Task: estimate the r²SCAN result for AlZn₃V₁₂ (Pmmm).
Answer: unscreened plasma frequency 1.71 eV, √⟨v_F²⟩ 1.28 ×10⁵ m/s, product of electrical resistivity ρ and carrier mean free path λ 24.0 ×10⁻¹⁶ Ω m², lowest Drude plasma frequency 1.61 eV, maximum plasma frequency 1.77 eV and resistivity scaling figure of merit ρλ for the best axis 23.3 ×10⁻¹⁶ Ω m²